Calculated properties

At the PET-OMAD-S (machine-learned potential) level, NbPdAu7 (Imm2) shows a G_VRH of 27.29 GPa, a modulus of elasticity (Hill average) of 77.74 GPa, a maximum zone-centre phonon frequency ω_max of the modelled cell of 174.3 cm⁻¹, a mixing energy relative to NbPd₈ and NbAu₈ in the I4/mmm structure of -17.31 meV atom⁻¹, a Hill-averaged Poisson ratio of 0.424 and a longitudinal sound velocity vl (polycrystalline) of 3.448 km/s.
At the PET-OMat-S (machine-learned potential) level, Ti₃Ru₂Pt (#123) shows a G_VRH of 57.60 GPa, a modulus of elasticity (Hill average) of 157.4 GPa, a C11 of 274.9 GPa, a C12 of 140.8 GPa, a C13 of 176.8 GPa and a C33 of 227.0 GPa.
According to PET-OMAD-S (machine-learned potential), Ca₂Pd₆Ge₃ (#189) has a G_VRH of 32.66 GPa, a modulus of elasticity (Hill average) of 88.88 GPa, a C11 of 139.5 GPa, a C12 of 91.62 GPa, a C13 of 83.81 GPa and a C33 of 161.5 GPa.
According to PET-OMat-S+D3(BJ) (machine-learned potential), InGa5TeSe5 (Cm) has a G_VRH of 16.03 GPa, a modulus of elasticity (Hill average) of 40.24 GPa and a Hill-averaged Poisson ratio of 0.256.
At the MACE-MPA-0 (machine-learned potential) level, Rb₂LiLuCl₆ (#225) shows a G_VRH of 7.72 GPa, a modulus of elasticity (Hill average) of 20.53 GPa, a C11 of 26.79 GPa, a C12 of 16.60 GPa, a C44 of 10.20 GPa and a Hill-averaged Poisson ratio of 0.329.
According to MACE-MPA-0 (machine-learned potential), BaSrCuAsO (#6) has a G_VRH of 29.43 GPa, a modulus of elasticity (Hill average) of 74.38 GPa, a maximum zone-centre phonon frequency ω_max of the modelled cell of 394.7 cm⁻¹, a mixing energy relative to Ba₂CuAsO and Sr₂CuAsO in the P21/m structure of 10.69 meV atom⁻¹, a Hill-averaged Poisson ratio of 0.264 and a longitudinal sound velocity vl (polycrystalline) of 4.103 km/s.
At the PET-OMat-S (machine-learned potential) level, ordered Cd₀.₇₅Hg₀.₂₅Se₀.₇₅S₀.₂₅ (#38) shows a G_VRH of 14.96 GPa, a modulus of elasticity (Hill average) of 40.41 GPa, a maximum zone-centre phonon frequency ω_max of the modelled cell of 239.5 cm⁻¹, a mixing energy relative to Cd₃HgS₄ and Cd₃HgSe₄ in the Amm2 structure of 9.000 meV atom⁻¹, a Hill-averaged Poisson ratio of 0.351 and a longitudinal sound velocity vl (polycrystalline) of 3.365 km/s.
According to MACE-MPA-0 (machine-learned potential), Ba₈La (#139) has a G_VRH of 6.14 GPa, a modulus of elasticity (Hill average) of 15.74 GPa, a C11 of 21.27 GPa, a C12 of 4.92 GPa, a C13 of 9.36 GPa and a C33 of 18.45 GPa.
According to MACE-MPA-0 (machine-learned potential), Sr₂NiRu₃Ge₄ (#21) has a G_VRH of 44.99 GPa, a modulus of elasticity (Hill average) of 113.1 GPa, a maximum zone-centre phonon frequency ω_max of the modelled cell of 242.6 cm⁻¹, a Hill-averaged Poisson ratio of 0.257, a longitudinal sound velocity vl (polycrystalline) of 4.439 km/s and a vt (polycrystal) of 2.538 km/s.
At the SevenNet-0 (machine-learned potential) level, Sc₅PdNi₄ (#123) shows a G_VRH of 19.00 GPa, a modulus of elasticity (Hill average) of 53.80 GPa, a C11 of 126.2 GPa, a C12 of 90.76 GPa, a C13 of 99.72 GPa and a C33 of 130.0 GPa.
According to PET-OMAD-S (machine-learned potential), Mg₂PdIn (#123) has a G_VRH of 37.23 GPa, a modulus of elasticity (Hill average) of 96.05 GPa, a Hill-averaged Poisson ratio of 0.290, a longitudinal sound velocity vl (polycrystalline) of 4.517 km/s, a vt (polycrystal) of 2.457 km/s and a Debye temperature from elastic wave velocities of 310.4 K.
According to SevenNet-l3i5 (machine-learned potential), TaV₅W₆ (#71) has a G_VRH of 62.46 GPa, a modulus of elasticity (Hill average) of 173.7 GPa, a Hill-averaged Poisson ratio of 0.391, a longitudinal sound velocity vl (polycrystalline) of 4.962 km/s, a vt (polycrystal) of 2.102 km/s and a Debye temperature from elastic wave velocities of 286.5 K.